Calculated properties

According to PBEsol, InSr4Zn (P4/mmm) (+2.4% [001] uniaxial strain, lateral dimensions fixed) has a lowest ω_opt(Γ) (< 0 if imaginary) of 32.71 cm⁻¹.
At the r2SCAN level, Al2As2Cs2S (C2/m) shows a lowest ω_opt(Γ) (< 0 if imaginary) of 50.48 cm⁻¹.
At the EAM (force field) level, AgCu4Pt4Ti (Pmmm) (5 GPa) shows a lowest ω_opt(Γ) (< 0 if imaginary) of 34.35 cm⁻¹.
According to PET-OMat-S+D3(BJ) (machine-learned potential), GaIn3SSe3 (R3m) (3 GPa) has a lowest ω_opt(Γ) (< 0 if imaginary) of 18.92 cm⁻¹.
At the HSE06 level, Li2CsCl3 (Immm) shows a lowest ω_opt(Γ) (< 0 if imaginary) of -64.93 cm⁻¹.
According to PBEsol, CdHg3Te4 (I-42m) (+2.25% shear strain between [001] and [110]) has a lowest ω_opt(Γ) (< 0 if imaginary) of 20.99 cm⁻¹.
At the rVV10 level, stibnite S3Sb2 (-1% [001] uniaxial strain) shows a lowest ω_opt(Γ) (< 0 if imaginary) of 19.17 cm⁻¹.
At the HSE06+D3(BJ) level, S4Se2Sn2Zr (P3m1) (+1.5% [11-20] uniaxial strain) shows a lowest ω_opt(Γ) (< 0 if imaginary) of 26.85 cm⁻¹.
At the HSE06 level, Al2CuGaLa (I4mm) ((001) in-plane biaxial strain of +3%) shows a lowest ω_opt(Γ) (< 0 if imaginary) of 94.48 cm⁻¹.
According to vdW-DF3-opt1, Ir2Si (Fm-3m) has a lowest ω_opt(Γ) (< 0 if imaginary) of 157.2 cm⁻¹.
At the AM05 level, AlN (Fm-3m) ((001) in-plane biaxial strain of -2.4%) shows a lowest ω_opt(Γ) (< 0 if imaginary) of 373.8 cm⁻¹, an average ε_∞ of 5.067, a directionally averaged long-wavelength refractive index of 2.251 and an optical birefringence (extraordinary minus ordinary) of 0.048. As measured, unstrained AlN (P63mc) has an electronic permittivity of 4.6. As measured, unstrained AlN (wurtzite, P63mc) has a refractive index of 2.15 (300 K, infrared).
According to HSE06, N2SnSr (I-42d) has a lowest ω_opt(Γ) (< 0 if imaginary) of 110.1 cm⁻¹.
At the PBEsol level, wolframite-type O4ScTa (+2% [100] uniaxial strain) shows a lowest ω_opt(Γ) (< 0 if imaginary) of 111.3 cm⁻¹, an average ε_∞ of 5.114 and a directionally averaged long-wavelength refractive index of 2.261.
At the PBEsol level, Ga3PSb2 (P3m1) shows a lowest ω_opt(Γ) (< 0 if imaginary) of 40.23 cm⁻¹.
At the BEEF-vdW level, antiperovskite Cr3NPt (remark: not the ground state; doubtful) shows a lowest ω_opt(Γ) (< 0 if imaginary) of -99.27 cm⁻¹.
According to PBEsol+U, AgO4PZn (I-4) ((001) in-plane biaxial strain of +0.8%) has a lowest ω_opt(Γ) (< 0 if imaginary) of 69.19 cm⁻¹, an average ε_∞ of 3.156, a directionally averaged long-wavelength refractive index of 1.777 and an optical birefringence (extraordinary minus ordinary) of -0.018.
At the PET-OMat-S (machine-learned potential) level, IrNbTa2 (P4/mmm) shows a lowest ω_opt(Γ) (< 0 if imaginary) of 101.2 cm⁻¹.
At the PBEsol level, Mg4NiRh (P4/mmm) shows a lowest ω_opt(Γ) (< 0 if imaginary) of 71.53 cm⁻¹, a ρ_ab (phonon-limited, 300 K) of 7.954 μΩ·cm, a c-axis ρ_e-ph at 300 K of 6.504 μΩ·cm, an electron-phonon coupling strength λ of 0.178 and an electron mean free path (EMFP) at 300 K of 18.45 nm.
At the PET-OMat-S (machine-learned potential) level, Cu2S2Te2ZnZr (Fmm2) (4 GPa) shows a lowest ω_opt(Γ) (< 0 if imaginary) of 61.41 cm⁻¹.
According to r2SCAN+D3(BJ), NbPt2S6Se2Ta (Cm) ((001) in-plane biaxial strain of -1.5%) has a lowest ω_opt(Γ) (< 0 if imaginary) of 54.50 cm⁻¹.
According to r2SCAN, C4Ru3W (R3m) has a lowest ω_opt(Γ) (< 0 if imaginary) of 116.3 cm⁻¹.
According to r2SCAN, AsSr (Immm) has a lowest ω_opt(Γ) (< 0 if imaginary) of 81.17 cm⁻¹.
According to PET-OMAD-S (machine-learned potential), CsKLi2ZrTe4 (P2) has a lowest ω_opt(Γ) (< 0 if imaginary) of 30.38 cm⁻¹.
According to rVV10, Ga2SeS (R3m) (+1% uniaxial strain along [1-100], other dimensions held) has a lowest ω_opt(Γ) (< 0 if imaginary) of 20.70 cm⁻¹.